First-principles data

DLPNO-CCSD(T)/CBS//B3LYP-D4 plus ωB97M-V/SMD solvation predicts that SiH3-SiH3 + H2O in water, Si-Si bond cleavage (cluster model of silicon) (adduct-free direct route in pure H₂O, 2 explicit waters in addition to the reactants) (remark: this method missed its lab check; the change with temperature is unreliable) has a base-10 logarithm of the per-bond Eyring rate (s⁻¹) in neat water at 80 °C of -12.1 and a base-10 logarithm of the per-bond Eyring rate (s⁻¹) in neat water at 160 °C of -8.9.
ωB97M-V/C-PCM//B3LYP-D4 gives the breaking of the Si–O bond of Si(OH)2–O by water, with NH3 as helper, in aqueous solution, in the Si(OH)2O(SiH2O)3 ring representing SiO2 (1 M etchant, 3 more waters treated explicitly, associative channel) (remark: this method missed its lab check; the change with temperature is unreliable) a log10(k_Eyring/s⁻¹) per bond at 80 °C with 1 mol/L etchant of 0.9.